{"formula": "Zr2Ta4C5Si", "sg": "Pm", "case": "neutral C vacancy defect (Vac_{C}) (site 1 of 5), supercell of 24 atoms", "xc": "r2SCAN", "mean radial displacement of the defect's first coordination shell (positive outward) [angstrom]": 0.107, "maximum change in position of a host atom [angstrom]": 0.137}
{"formula": "Ba3SrS2H4", "sg": "Cm", "xc": "r²SCAN-L", "average volume per atom [A^3/atom]": 24.3}
{"formula": "IrRh4", "case": "(110)-oriented film, ≈8-Å-thick layer, film plane {210} in the underlying cubic frame, outermost Rh exchanged for Pt", "xc": "PBEsol", "nearest-neighbor distance averaged over all atoms [angstrom]": 2.617, "vertical distance between the top and bottom atoms [angstrom]": 7.443, "substituent–host nearest-neighbor distance in the film [angstrom]": 2.613}
{"formula": "CaTi2WO8", "sg": "C2/m", "case": "(010) slab, 9.6 Å thin film", "xc": "HSE06", "EA [eV]": 4.73}
{"formula": "Sc2SbAsO8", "sg": "P-1", "xc": "HSE06", "photon energy at which the absorption coefficient reaches 10 μm⁻¹ [eV]": 5.361, "optical reflectivity at a wavelength of 589 nm [%]": 11.07, "optical constant n at 589 nm": 1.997, "extinction coefficient k at 589 nm": 0.000, "optical constant n at 193 nm": 2.436, "extinction coefficient k at 193 nm": 0.514}
{"formula": "molybdenum diphosphide (MoP2)", "sg": "Cmc2_1", "case": "substitutional Ta on the Mo site (Ta_{Mo}), on 1 of 12 sublattice sites", "xc": "HSE12", "electronic density of states near the Fermi level (within about 0.4 eV) [states/eV per atom]": 0.117}
{"formula": "FePtPdNi5", "sg": "P4/mmm", "xc": "OFR2", "electronic density of states near the Fermi level (within about 0.4 eV) [states/eV per atom]": 1.049, "spin polarization near the Fermi level [%]": -47.74, "maximum site-projected spin moment [Bohr magnetons]": 2.919}
{"formula": "CsMnAs", "sg": "P4/nmm", "case": "substitutional Al on the Mn site (Al_{Mn}), on 1 of 8 sublattice sites", "xc": "SOGGA11", "maximum site-projected spin moment [Bohr magnetons]": 3.527}
{"formula": "Y2Ni2Se", "sg": "R-3m", "case": "(10-11) surface, 13.4 Å film", "xc": "r2SCAN", "electronic density of states near the Fermi level (within about 0.2 eV) [states/eV per atom]": 0.602, "spin polarization near the Fermi level [%]": -6.60, "maximum site-projected spin moment [Bohr magnetons]": 0.405}
{"formula": "HfRhAs", "sg": "Pnma", "xc": "r²SCAN+D3(BJ)", "electronic density of states near the Fermi level (within about 0.4 eV) [states/eV per atom]": 0.213}
{"formula": "La4Pt3Zn", "sg": "Pmm2", "case": "neutral Pt vacancy defect (Vac_{Pt}) (site 3 of 3), supercell of 32 atoms", "xc": "PBEsol", "electronic density of states near the Fermi level (within about 0.4 eV) [states/eV per atom]": 0.861}
{"formula": "CoIn2", "sg": "Fddd", "case": "(100) slab, 6.4 Å thin film", "xc": "HISS", "remark": "doubtful: it includes the strain energy of another functional's geometry", "surface formation energy [J/m^2]": -0.45}
{"formula": "Li2AlGaTe4", "sg": "Pc", "xc": "PBEsol", "formation enthalpy [eV/atom]": -0.62}
{"formula": "Ta2VO6", "sg": "P-31m", "case": "(11-20) slab, 10.3 Å thin film", "xc": "HSE06", "ionisation energy [eV]": 5.32}
{"formula": "PtCu", "sg": "I4_1/amd", "xc": "r²SCAN+SOC", "formation enthalpy [eV/atom]": -0.11}
{"formula": "Ir2Si", "sg": "Pnma", "case": "Li substituting for Si, 1 in 8", "xc": "HSE06", "electronic density of states near the Fermi level (within about 0.4 eV) [states/eV per atom]": 0.297}
{"formula": "VAl5", "sg": "P6322", "case": "(10-10) surface, 12.6 Å film", "xc": "LDA", "net spin moment [μB/atom]": 0.15}
{"formula": "TaGe2", "sg": "P3212", "case": "Bi substituting for Ge, 1 in 18", "xc": "HSE06", "energy of substitution [eV]": 2.14}
{"formula": "CrFeNi14", "sg": "P4/mmm", "xc": "PBEsol", "electronic density of states near the Fermi level (within about 0.4 eV) [states/eV per atom]": 1.444, "spin polarization near the Fermi level [%]": -27.94, "maximum site-projected spin moment [Bohr magnetons]": 2.867}
{"formula": "HfPdSi", "sg": "Pnma", "case": "substitutional Bi on the Si site (Bi_{Si}), on 1 of 8 sublattice sites", "xc": "HSE06", "remark": "doubtful: it includes the strain energy of another functional's geometry", "energy of substitution [eV]": 2.40}
{"formula": "CuInSiTe4", "sg": "I-4", "case": "substitutional S on the Te site (S_{Te}), on 1 of 20 sublattice sites", "xc": "B3PW91", "calculated maximum bandgap in the neighbourhood of the Fermi energy [eV]": 2.209, "calculated highest occupied to lowest unoccupied eigenvalue gap [eV]": 2.209}
{"formula": "sphalerite (zinc sulphide)", "case": "substitutional Re on the Zn site (Re_{Zn}), with 6.25% rhenium", "xc": "r2SCAN", "M_tot per cell [Bohr magnetons]": 0.997, "maximum site-projected spin moment [Bohr magnetons]": 0.599}
{"formula": "Ca2WO3F4", "sg": "Cc", "xc": "PBEsol", "mean separation ⟨d⟩ between calcium and its 10 closest neighbors [angstrom]": 2.711}
{"formula": "V3Si2", "sg": "P4/mbm", "xc": "r2SCAN", "lattice parameter a [angstrom]": 6.331, "lattice constant c [angstrom]": 3.241, "crystal density [g cm⁻³]": 5.343, "nearest-neighbor distance averaged over all atoms [angstrom]": 2.396, "shortest interatomic distance [angstrom]": 2.345}
{"formula": "IrRh2Pt", "sg": "P4/mmm", "case": "(110) slab, 7.6 Å thin film", "xc": "TM", "electronic density of states near the Fermi level (within about 0.2 eV) [states/eV per atom]": 1.510}
{"formula": "SnGe6STe6", "sg": "Cm", "case": "neutral Ge vacancy defect (Vac_{Ge}) (site 5 of 6), supercell of 42 atoms", "xc": "HSE06", "calculated maximum bandgap in the neighbourhood of the Fermi energy [eV]": 0.772, "calculated highest occupied to lowest unoccupied eigenvalue gap [eV]": 0.020}
{"formula": "CoPd3Zr2Si4", "sg": "C222", "xc": "r2SCAN", "crystal density [g cm⁻³]": 7.319, "nearest-neighbor distance averaged over all atoms [angstrom]": 2.451, "lattice parameter a [angstrom]": 5.510, "lattice parameter b [angstrom]": 10.04, "lattice constant c [angstrom]": 5.517, "mean separation ⟨d⟩ between cobalt and its 4 closest neighbors [angstrom]": 2.316}
{"formula": "calcium iridate (CaIrO3)", "sg": "R-3", "xc": "optB88-vdW", "remark": "doubtful: it includes the strain energy of another functional's geometry", "formation enthalpy [eV/atom]": -1.92}
{"formula": "W2VMoS2Te5Se", "sg": "P1", "xc": "PET-MAD-S 1.6 (machine-learned potential)", "remark": "doubtful: it includes the strain energy of another functional's geometry", "formation enthalpy [eV/atom]": -0.46}
{"formula": "HfTi3C2", "sg": "P6_3/mmc", "case": "neutral N interstitial (N_{i}), supercell of 48 atoms", "xc": "r2SCAN", "electronic density of states near the Fermi level (within about 0.4 eV) [states/eV per atom]": 0.533}
{"formula": "Ti2NbPd8", "sg": "C2/m", "case": "(001) slab, 6.0 Å thin film", "xc": "HSE06", "remark": "doubtful: it includes the strain energy of another functional's geometry", "surface formation energy [J/m^2]": 1.82}
{"formula": "LaRu2Ga2B", "sg": "P4/mmm", "case": "substitutional Cd on the Ga site (Cd_{Ga}), on 1 of 8 sublattice sites", "xc": "r²SCAN+SOC", "remark": "doubtful: it includes the strain energy of another functional's geometry", "energy of substitution [eV]": 1.24}